Simulation summary

- K2TaO4H (space group No. 8): DFT-r2SCAN volume 13.3 Å³ per atom
- ThCu2Si2 (space group I4/mmm): DFT-r2SCAN electrical resistivity due to phonon scattering at 300 K along the least resistive direction 22.17 μΩ·cm, electrical resistivity anisotropy ratio (max/min) 1.47, electrical resistivity due to phonon scattering at 77 K, calculated with Ziman's formula and the r2SCAN functional 4.05 μΩ·cm, r2SCAN relative temperature coefficient of the electron-phonon resistivity, d(ln ρ)/dT, at 300 K 0.37 % per K, Drude mean free time of electrons at 300 K from the r2SCAN functional 14.4 fs, unscreened plasma frequency ωp from the r²SCAN functional 3.70 eV
- B1 vanadium(IV) carbide: DFT-r2SCAN heat of formation -0.53 eV atom⁻¹ [expt.: formation enthalpy = -100.9 kJ/mol (298 K)]
- CsIO2 (space group No. 38): DD-r2SCANH with spin-orbit coupling DD-r2SCANH minimum direct gap minus fundamental gap 1.07 eV
- Na2C2 (space group I41/acd): DFT-r2SCAN calculated density 1.64 g/cm3, E_coh 4.23 eV atom⁻¹ [expt.: density = 1.575 g/cm³ (288 K)]
- PtBaAs2 (space group No. 63): DFT-PBEsol resistivity ρ at 300 K 32.7 μΩ·cm
- ThOSe (thorium oxide selenide) (space group No. 129): DFT-r2SCAN heat of formation -3.23 eV atom⁻¹
- BiCl3 (bismuth(III) chloride) (space group No. 182): r2SCAN+D4 smallest separation ΔE_min to the next band for near-edge hole states 0.89 eV, mh* along the lightest direction 1.17 m_e, hole effective mass in the heaviest direction 2.04 m_e, energy separation to the next band at the valence band maximum 0.99 eV, average effective mass of the heavier carrier 1.36 m_e, average effective mass m* of the heavier charge carrier relative to that of the lighter one 2.52
- AcLaCs2O4 (space group No. 164): DFT-r2SCAN heat of formation -2.76 eV atom⁻¹
- BrCl (space group P3121), start: r²SCAN: GW (G0W0@r2SCAN) calculated Eg 3.15 eV
- MoO2Cl2 (dichlorodioxomolybdenum(VI)) (space group No. 36): r2SCAN+D4 heat of formation -1.66 eV atom⁻¹ [expt.: MoO2Cl2 (phase not stated): formation enthalpy = -732.1 kJ/mol (298 K)]
- BiRbO2 (space group No. 15): DFT-r2SCAN high-frequency dielectric constant 3.71, lowest Γ-point optical vibrational wavenumber 59 cm^-1, highest Γ-point phonon frequency including LO–TO splitting 593 cm^-1